First-principles data

1. Mo(110)/w-Al$_{0.67}$Sc$_{0.33}$N(0001)/Mo(110) capacitor in short circuit, 8 cation planes thick, ordered alloy with zigzag chains of the rarer cation, bcc Mo strained to fit the film, abrupt single-domain model, with Sc in place of all the outermost cations at its top interface, polarized toward the top interface, planes counted from the interface that the polarization points away from: r2SCAN+rVV10 (remark: not checked against measurements) N(E$_{F}$) in cation plane 7 0.0055 per eV per cation, N(E$_{F}$) in cation plane 8 0.096 per eV per cation